Calculated properties

| crystal | symmetry | system | method | remark | result |
|---|---|---|---|---|---|
| orthorhombic (Pca2_1) Hf<sub>0.5</sub>Zr<sub>0.5</sub>O<sub>2</sub>(001) ferroelectric capacitor with W(110) electrodes at zero bias | - | 8 cation planes thick, ordered alloy, bcc W strained to fit the film, abrupt single-domain model, polarization counted from cubic fluorite, with V in place of all the outermost cations and 1/2 O added for each outermost cation at its top interface | PBEsol on r²SCAN+rVV10 geometries | not checked against measurements; sensitive to spin; such voltages were far off in lab checks, mostly with the wrong sign | built-in voltage V<sub>bi</sub> (top minus bottom electron barrier, D = 0) 0.39 V |
| iridium (Ir) | #225 | Cu_Ir-N_i pair, 108-site supercell | PBEsol on rescaled r²SCAN geometries | not checked against measurements; only an order of magnitude, with no vibrational entropy | equilibrium log₁₀[c<sub>pair</sub>/(c<sub>1</sub> c<sub>2</sub>)] in dilute solution at 100 °C (c<sub>1</sub> and c<sub>2</sub> for unpaired atoms, all concentrations per host atom) 4.4; equilibrium log₁₀[c<sub>pair</sub>/(c<sub>1</sub> c<sub>2</sub>)] in dilute solution at 400 °C (c<sub>1</sub> and c<sub>2</sub> for unpaired atoms, all concentrations per host atom) 2.8 |